Simulation summary

r²SCAN+rVV10 run on a free-standing (111) film of 5 cation layers cut from polar orthorhombic (Pca21) ZrO2, polar axis c, 1×2 cell, with 3 × (F⁻ added on the positive face and O replaced by F on the negative face) per 92 Å² cell (remark: not checked against measurements) finished: relaxation of the metal-layer spacing d_1,2 compared with the bulk crystal (first layer on the positive side of the polarization) = -1.0 %, relaxation of the metal-layer spacing d_2,3 compared with the bulk crystal (first layer on the positive side of the polarization) = -1.3 %, relaxation of the metal-layer spacing d_3,4 compared with the bulk crystal (first layer on the positive side of the polarization) = -0.4 %, relaxation of the metal-layer spacing d_4,5 compared with the bulk crystal (first layer on the positive side of the polarization) = -0.4 %
LDA + Kubo-Greenwood on PBEsol geometries run on Ir [Fm-3m], randomly placed interstitial C atoms, 2.9 per 100 lattice sites, atoms at rest, averaged over directions (remark: not checked against measurements; spin-orbit coupling, which is left out, would probably raise it) finished: electrical resistivity in the T → 0 limit = 6.2 micro-ohm cm, concentration-normalised residual resistivity of the defects = 2.1 μΩ cm per % of sites
r²SCAN+rVV10//rev-vdW-DF2 run on CH3NH2* → CH3* + NH2* on Si-terminated CoSi2(111) (remark: not checked against measurements) finished: reaction energy with each species adsorbed separately = -0.83 eV
HSE06 on r²SCAN+rVV10 geometries run on B1 MgO with 2 substitutional Be on the Mg sublattice per 16-formula-unit supercell, single SQS, (111) film under +2% biaxial strain, space group P1 (remark: not checked against measurements) finished: calculated band gap Eg = 6.07 eV
DFT-r2SCAN run on wurtzite-structure GaN containing 16.7 at.% magnesium and 16.7 at.% titanium relative to total cations, film orientation (0001), 0% biaxial strain, Ga32Mg8Ti8N48 simulation cell, one quasi-random structure (remark: not checked against measurements) finished: squared thickness-mode coupling factor k_t² = 3.5 %
transition-state theory on PBE0-D3(BJ) run on gas-phase reaction SiH3(OPh) → SiH2 + phenol (remark: not checked against measurements) finished: log10 of the high-pressure-limit unimolecular rate constant k∞ in s⁻¹ at 200 °C = -21.1, log10 of the high-pressure-limit unimolecular rate constant k∞ in s⁻¹ at 300 °C = -15.0, log10 of the high-pressure-limit unimolecular rate constant k∞ in s⁻¹ at 400 °C = -10.7
B3LYP-D4/C-PCM with no outer waters run on aqueous-phase [InF2(OH)(H2O)3], octahedral, spin multiplicity 1 finished: max. harmonic vib. freq. = 3819 1/cm
DFT-r2SCAN run on C54 TiSi2(001)-on-C54 TiSi2(001) contact with 3.4 × 10¹⁴ atoms cm⁻² of interfacial carbon, stack reads bottom to top, no relative rotation of close-packed rows, lattice constants a < b < c (remark: an idealized interface) finished: mean Bader net charge q of the C atoms in the interfacial layer = -2.68 e, shortest C–Si interatomic distance = 1.85 Å, shortest C–Ti interatomic distance = 2.44 Å
DFT-HSE06 run on Si (silicon), complex of a fluorine interstitial defect and zinc at a substitutional site (F_i–Zn_Si), charge 0, spin 1/2, about Cs symmetry, nucleus: Si with 4 Si at 2.35 to 2.36 Å, 5.77 Å from the atom with the most spin (remark: the isotropic part lacks core polarization) finished: Si-29 contact hyperfine constant = -10.4 MHz, b(²⁹Si) (A∥ = a + 2b) = -2.13 MHz
ωB97M-V//ωB97X-D3(BJ) run on gaseous Ta(NtBu)(NEt2)3, name: (tert-butylimido)tris(diethylamido)tantalum (TBTDET) (remark: not checked against measurements; the ion is at best metastable) finished: adiabatic electron affinity EA_ad = -0.30 eV, VDE (anion) = 0.72 eV
DFT-HSE06 run on cubic aluminum phosphide, oxygen on the phosphorus site (OP), charge state -1, O relaxed off-center finished: on-site force constant of O along the softest direction = 4.4 eV/Å², O self-force constant in the principal direction of intermediate stiffness = 8.8 eV/Å², maximum principal value of the onsite force-constant tensor Φii of the oxygen atom = 18.5 eV/Å²
LAK on r²SCAN geometries run on In-Ga-Zn oxide (amorphous, 4:1:1 metal atomic ratio), O atom (bonded to 1 In, 1 Ga and 1 Zn; 3.79 Å from the defect) at an O vacancy holding one H (charge +1; as H on metal; the missing O was bonded to 4 In; nearest metals In at 2.0 Å, In at 2.1 Å, In at 2.2 Å, In at 2.8 Å and In at 3.7 Å) (remark: such values missed their lab check; a learned potential made the glass) finished: electric quadrupole coupling constant C_Q of the O-17 nucleus = 4.14 MHz